{"compound": "Ta12Ga3Ge", "space_group": "Fm-3", "method": "LDA", "remark": "doubtful: it includes the strain energy of another functional's geometry", "energy relative to the composition-weighted average of Ta₃Ge and Ta₃Ga in their Pm3̄n forms [meV/atom]": 3.485}